Crystal	Symmetry	Case	expt.	Method	Computed band gap E_g [eV]
monoclinic TiSnS2Se2	C2/m, No. 12	+1.6% (100) biaxial strain	-	HSE06	0.00
Ga2PSb	P3m1	P3m1 order with 12% unlike pairs	-	HSE06	0.00
ferroelectric LiTaO3	-	strained +1.12% in shear between [0001] and [11-20]	unstrained LiTaO3 (R3c): band gap 4.7 eV	r²SCAN	4.27
triclinic C6H4ClN3	P-1, No. 2	-	-	HISS	3.97
monoclinic LaSc3As4Se4	Pm, No. 6	+1.5% (010) biaxial strain	-	M06	1.08
hexagonal Zr3Ir2RhIn3	P-62m, No. 189	constrained to the Zr3Ir2RhAl3 lattice	-	r²SCAN	0.00
orthorhombic ordered Cd0.2Zn0.8O	Immm, No. 71	+4.5% uniaxial deformation along [010]	-	HSE06	1.77
triclinic GaAlSTeSe	P1, No. 1	-1% (100) biaxial strain	-	HSE06	2.87
Ba2Sr2Se3Te	I4/mmm	at 6 GPa	-	B1WC	2.33
PbGe4O9	C2	-	-	HSE12s	5.42
tetragonal ordered Zn0.5Cd0.5S0.25Se0.75	P-421m, No. 113	-	-	PBEsol	0.88
Hf2Te	C2/m	+2% biaxial strain in the (001) plane	-	HSEsol	0.00
monoclinic ordered Sb2AsTe0.5S1.5	Cm, No. 8	+1.6% uniaxial deformation along [010]	-	TM	0.25
tetragonal HfPd8	I4/mmm, No. 139	+1% uniaxial deformation along [001]	-	HSE06	0.00
tetragonal Pt3PdCo4	P4mm, No. 99	nonmagnetic calculation	-	r²SCAN	0.00
rhombohedral ordered Sn0.1875Ge0.75Si0.0625	R3m, No. 160	+0.8% (0001) biaxial strain	-	HSE06	0.00
orthorhombic Y3TaO7	Cmcm, No. 63	strained +2.25% in shear between [001] and [100]	-	r²SCAN	4.00
tetragonal Mg4CoSTe4	I-4, No. 82	-	-	rVV10+SOC	0.57
rhombohedral CaLa2TiO6	R-3, No. 148	-	-	HSE06	4.96
orthorhombic LaCrO3	Imma, No. 74	-	LaCrO3 (Pnma): band gap 3.21 eV (powder)	HSE06	4.26
InBi	P4/nmm	+2.4% biaxial strain in the (110) plane	-	HSE06	0.00
rock-salt SnTe	-	+0.5% uniaxial deformation along [111]	unstrained SnTe (rock-salt, Fm-3m): band gap 0.3 eV (0 K, direct)	HSE06	0.28
tetragonal FeNi9Cu2	P4/mmm, No. 123	-	-	r²SCAN	0.00
tetragonal CsHg4Bi3	P4/mmm, No. 123	-	-	optB86b-vdW	0.00